Calculated properties

a-Si49C40N11 (at.%, density 2.800 g/cm³)
functional: r2SCAN+rVV10
remark: a learned potential made the glass; this method failed its lab check; its conductivities tend to be low
vibrational thermal conductivity at 600 K in the Allen–Feldman model: 1.70 W m-1 K-1

a-(SiO2)0.693(La2O3)0.203(Al2O3)0.105
functional: r2SCAN+rVV10
remark: a learned potential made the glass
mass density ρ_m: 3.925 g/cc
Young's modulus: 78.763 GPa
cation coordination number (mean): 5.069
bond length averaged over all bonds: 2.047 angstrom
formation energy: -3.289 eV atom⁻¹

a-Hf0.51Y0.28Al0.21O0.753N0.668
functional: r2SCAN+rVV10
remark: a learned potential made the glass
dens.: 7.34 g/cc

a-(ZnO)0.802(In2O3)0.198
functional: r2SCAN+rVV10
remark: a learned potential made the glass; this method failed its lab check; its conductivities tend to be low
κ_AF at 300 K: 0.786 W m-1 K-1
α(300 K): 0.294 mm²/s

W69Y31 metallic glass
functional: r2SCAN meta-GGA
remark: a learned potential made the glass; this method failed its lab check
thermal conductivity (electron + phonon) at 100 K: 1.82 W m-1 K-1
thermal conductivity (electron + phonon) at 150 K: 2.58 W m-1 K-1
thermal conductivity (electron + phonon) at 200 K: 3.30 W m-1 K-1
thermal conductivity (electron + phonon) at 250 K: 4.02 W m-1 K-1
thermal conductivity (electron + phonon) at 400 K: 6.16 W m-1 K-1
thermal conductivity (electron + phonon) at 500 K: 7.62 W m-1 K-1

amorphous ZnSnO3, interstitial F
functional: HSE06 hybrid DFT
remark: this method failed its lab check; a learned potential made the glass; the carrier often lies away from the defect
standard deviation of the thermodynamic transition level ε(0/-1) with respect to the VBM, over sites: 0.16 eV

a-Ge25Te15Se60
functional: r2SCAN+rVV10
remark: a learned potential made the glass; this method failed its lab check; its conductivities tend to be low
vibrational thermal conductivity at 600 K in the Allen–Feldman model: 0.135 W m-1 K-1

amorphous Al2SiO5, electrons trapped by the film itself, mean over sites
functional: HSE06 hybrid DFT
remark: this method failed its lab check; a learned potential made the glass; HSE06 spreads holes too much in silica
Hubbard correlation energy U_eff of the center with charge -1: -0.82 eV

a-Al40O60 (at.%), antimony atom occupying an aluminum site, site average
functional: HSE06 hybrid DFT
remark: this method missed its lab check; a learned potential made the glass
ε_vert(+2→+1) − E_VBM: 4.36 eV
vertical defect level below E_c, charge state +2 to +1: 1.10 eV
ε_vert(+1→+2) − E_VBM: 0.65 eV
vertical defect level below E_c, charge state +1 to +2: 4.82 eV
ε_vert(+1→0) − E_VBM: 3.95 eV
vertical defect level below E_c, charge state +1 to 0: 1.51 eV

a-Si29C71 (at.%, density 2.052 g/cm³)
functional: r2SCAN+rVV10
remark: a learned potential made the glass; this method failed its lab check; its conductivities tend to be low
κ_AF at 300 K: 0.946 W m-1 K-1
α(300 K): 0.577 mm²/s

a-Ga26Te65Se9
functional: r2SCAN+rVV10
remark: a learned potential made the glass
mass density ρ_m: 5.340 g/cc
Young's modulus: 22.348 GPa
average atomic coordination: 2.853
bond length averaged over all bonds: 2.661 angstrom
formation energy: -0.193 eV atom⁻¹

amorphous Si62Al38 oxynitride with 56% N
functional: r2SCAN with HSE06's shift
remark: a learned potential made the glass
theoretical Tauc gap: 4.817 eV
refractive index (633 nm): 1.855